Computed values

Q: What does HSE06 give for the complex formed by O-site Cl and Al-site Zn (ClO–ZnAl) in corundum (Al$_{2}$O$_{3}$) (charge +1, spin 1/2, about C1 symmetry)?
A: The net unpaired spin on all aluminum atoms combined is -0.02 electrons, the net unpaired spin on all chlorine atoms combined is 0.01 electrons, the net unpaired spin on all oxygen atoms combined is 1.01 electrons and the net unpaired spin on all zinc atoms combined is 0.00 electrons.